* Ni5Pt4Fe4 [#2], neutral platinum on the iron site (Pt(Fe)), relative to the pure elements, supercell of 26 atoms: MACE-MPA-0 (machine-learned potential) E_form 0.19 eV
* In3Ag8 [#12], (100) face, film thickness 4.5 Å: r2SCAN D(E) averaged from about 0.2 eV below to about 0.2 eV above E_F 0.390 states/eV per atom
* NiEuGe3 [#107], (100) face, film thickness 6.4 Å: HSE06 total magnetic moment per atom 1.40 μB/atom
* Ni3C [P6322], neutral C-on-Ni antisite, 24-atom cell, Ni-rich: MACE-MPA-0 (machine-learned potential) E_form 2.88 eV
* MoMgO4 [#15], two-dimensional (2D) nanosheet, 1L: HSE06+D3 ionization potential (IP) 9.19 eV
* ordered BaS0.25Se0.75 [#166], (11-20) face, film thickness 4.6 Å: HSE06 calculated E_g 3.26 eV
* Mo3N2 [#167], (10-11) face, film thickness 8.3 Å: HSE06 (remark: doubtful: it includes the strain energy of another functional's geometry) surface energy per unit area 2.31 J m⁻²
* CaZrN2 [R-3m], neutral H interstitial, 28-atom cell: r2SCAN maximum host-atom displacement Δr_max 0.116 Å
* Al3NiCu2 [#123]: r2SCAN volume per atom 12.5 A^3/atom
* Al5Ru8Ti3 [#107], aluminum-site germanium (Ge(Al)) (site 1 of 5), on 1 of 10 sublattice sites: r2SCAN D(E) averaged from about 0.4 eV below to about 0.4 eV above E_F 0.607 states/eV per atom
* Au2Cu2Ni5 [#71]: PBEsol total magnetic moment per atom 0.19 μB/atom
* PdPt2Si4 [#166], platinum-site gold (Au(Pt)), on 1 of 8 sublattice sites: LDA (remark: doubtful: it includes the strain energy of another functional's geometry) substitutional energy 1.76 eV
* Pd2Ba3Ge4 [#12], (110) face, film thickness 11.9 Å: HSE06 work function 3.08 eV
* Ir3B2 [#43], (010) face, film thickness 12.0 Å: MACE-MPA-0 (machine-learned potential) surface energy per unit area 2.54 J m⁻²
* CuCd3Ti8 [#12]: PET-MAD-S 1.6 (machine-learned potential) E_form -0.05 eV per atom
* NbSi3C4 [#6], carbon-site phosphorus (P(C)) (site 1 of 8), on 1 of 16 sublattice sites: r2SCAN D(E) averaged from about 0.4 eV below to about 0.4 eV above E_F 0.185 states/eV per atom
* ReSTe [I-4m2], Pt substituting for Re, 1 in 8: PBEsol substitutional energy 1.17 eV
* Sn2Pd4YMg [#166], (10-10) face, film thickness 6.7 Å: optPBE-vdW calculated E_g 0.00 eV
* Ti3Al4C6 [#166], neutral aluminum on the titanium site (Al(Ti)) (site 1 of 2), 52-atom supercell: HSEsol D(E) averaged from about 0.4 eV below to about 0.4 eV above E_F 0.123 states/eV per atom
* Pb3SSe2 [#164], (11-20) face, film thickness 6.4 Å: MACE-MPA-0 (machine-learned potential) surface energy per unit area 0.43 J m⁻²
* BaSr2O3 [Immm], (100) surface, 9.2 Å film: r2SCAN calculated E_g 1.97 eV
* LiP [#14], (010) face, film thickness 4.9 Å: LDA (remark: doubtful: it includes the strain energy of another functional's geometry) surface energy per unit area 0.72 J m⁻²
* ZnRu2V [#123]: r2SCAN cell length a 2.991 Å, c lattice constant 5.949 Å
* IrPdSi2 [Pmc21]: OFR2 D(E) averaged from about 0.2 eV below to about 0.2 eV above E_F 0.209 states/eV per atom